Calculated properties

Si(001)-2x1:H, reaction Si2H6(g) + H* → Si2H5* + H2(g) (exchange with a surface group; the molecule's Si atom gives one of its own H atoms to the leaving group, and takes the surface's) at a surface Ge atom next to Si, in-plane supercell area 2.36 nm² by rev-vdW-DF2//r²SCAN+rVV10 (remark: not checked against measurements) → ΔE_ads before reaction (negative if bound) -0.35 eV, reaction energy from separated reactants to separated products -0.49 eV, E_rxn with the gaseous product still adsorbed, relative to the separated reactants -0.54 eV, product desorption energy 0.05 eV
substitutional Sn at the Nb site 1.2 Å below the Si-terminated NbSi₂(10-12) surface, structural relaxation displaces tin from the site by r²SCAN+rVV10 on rescaled rev-vdW-DF2 geometries (remark: the same calculation in rev-vdW-DF2 missed its lab check on pure metals) → substitutional defect formation energy with chemical potentials from solid α-Sn and solid Nb 1.96 eV, segregation energy relative to the equivalent site 4.1 Å below the surface (negative if this site is favored) -2.95 eV
aqueous conversion of [Sn(C3H4N2)(H2O)3]²⁺ (distorted seesaw, singlet, ligand bound by 1 ring N, protonated at ring N) to [Sn(C3H4N2)(H2O)2]²⁺ (trigonal pyramidal, singlet, ligand bound by 1 ring N, protonated at ring N), balanced by liquid water; ligand, in any protonation state: pyrazole by PBE0-D3(BJ)/SMD//B3LYP-D4 with no outer waters (remark: not checked against measurements) → standard Gibbs free energy change at 25 °C 12.1 kJ/mol
m-HfO₂, Hf self-interstitial, minimum-energy configuration at every charge state by HSEsol (remark: a doubtful state; not checked against measurements) → minimum eigenvalue of the elastic dipole tensor P(q = +4), electron chemical potential at the VBM (positive for a defect that expands the host) 12.8 eV, intermediate principal value of the elastic dipole tensor (positive = expansive) for charge state +4, Fermi level at the VBM 25.1 eV, largest principal value of the elastic dipole tensor in charge state +4 with the Fermi level at the VBM (positive for lattice expansion) 34.3 eV
splitting of the silicon model compound SiH(SiH₃)₂-SiH₃ at the Si-Si bond by HF in water, reactants plus 3 explicit H2O, etchant conc. 1 M, direct non-adduct route by PBE0-D3(BJ)/SMD//B3LYP-D4 (remark: this method missed its lab check; the change with temperature is unreliable) → log10 of the pseudo-first-order Eyring rate constant per bond in s⁻¹ at 80 °C and 1 mol/L etchant -7.0
Ru(EtCp)2 adsorbed on β-Si3N4(0001) with 6.0 F and 6.0 NH per nm², adsorbed as the whole molecule, 0.67 per square nanometre by r²SCAN+rVV10 (remark: not checked against measurements) → adsorption energy E_ads (negative = exothermic) -0.74 eV
amorphous SiO2 on amorphous InGaZnO4 (model 2), O atom (bonded to 1 Zn at 1.86 Å and 2 Ga at 1.87 to 1.89 Å; 1.8 Å into the amorphous InGaZnO4 from the interface) in a stack by r²SCAN ΔSCF on HSE06 geometries (remark: atoms' shifts narrowly missed their lab check; one small model of the interface) → oxygen 1s binding energy minus its average over the interior of the amorphous InGaZnO₄ layer 0.69 eV
decomposition of adsorbed SiCl₃N(C(CH₃)(NCH₃))(CH₃) to adsorbed SiCl₂N(C(CH₃)(NCH₃))(CH₃) and adsorbed Cl over the Co/Si-terminated (100) surface of CoSi by harmonic transition-state theory on r²SCAN+rVV10//rev-vdW-DF2 (remark: the same calculation in rev-vdW-DF2 missed its lab check on barriers; DFT didn't follow the whole path; the slab's lower magnetic state isn't used) → log10 of the reverse rate coefficient in s⁻¹ per surface site at 300 °C, for unit coverages of the reacting species -5.1, log10 of the fraction of gas-phase collisions with the surface that lead to reaction at 300 °C 0.0
amorphous In-Ga-Zn oxide (In:Ga:Zn = 4:2:3), Zn atom (bonded to 5 O; to 4 O without the defect; 3.64 Å from the defect) at interstitial H (charge -1; as H on metal; nearest metals In at 1.7 Å, In at 2.1 Å, Zn at 2.9 Å, Ga at 3.0 Å and In at 3.1 Å) by r²SCAN (remark: not checked against measurements; a learned potential made the glass; usually not the lowest form at this charge; without the cell's charged background, about 0.2 eV higher per unit of positive charge; with the core hole its sign may differ) → initial-state Zn 1s core-level binding energy shift relative to the Zn average in the defect-free film -0.09 eV, initial-state zinc 1s core-electron binding energy minus that of the same atom without the defect -0.41 eV
cyclo[CH2CH2CH2CHCH] adsorbed on Mo/Si-terminated tetragonal MoSi2(110) by r²SCAN+rVV10//rev-vdW-DF2 (remark: the same calculation in rev-vdW-DF2 missed its lab check) → E_ads (negative if bound) -1.33 eV, ΔE_form (ref. CH₄(g) and H₂(g)) 4.10 eV
clean tungsten (110) surface, reaction SiMe2(nOct)(NMe2) → SiMe2(nOct)* + NMe2* (SiMe2(nOct)(NMe2) = (dimethylamino)dimethyl(octyl)silane), in-plane cell area 1.48 nm² by r²SCAN+rVV10 (remark: crowded by its periodic images) → atoms-in-molecules (AIM) charge of the reacting Si atom at the transition state 2.17 e, atoms-in-molecules (AIM) charge of the reacting N atom at the transition state -1.26 e
acetone adsorbed on bare Ru(0001), adsorbed as the whole molecule, 0.99 per square nanometre by vdW-DF2 (remark: the same calculation in r2SCAN+rVV10 missed its lab check) → adsorption energy E_ads (negative = exothermic) -0.38 eV